Calculated properties

crystal  symmetry  functional  remark  average DOS within approximately ±0.4 eV of the Fermi level [states/eV per atom]  largest atomic spin magnetic moment [Bohr magnetons]  energy of mixing ΔE_mix (reference states: NpRh3 and TaRh3, both in space group Pm-3m) [meV/atom]
Np2TaRh9  P-3m1  SOGGA  doubtful: the cell isn't fully relaxed  2.013  0.000  8.352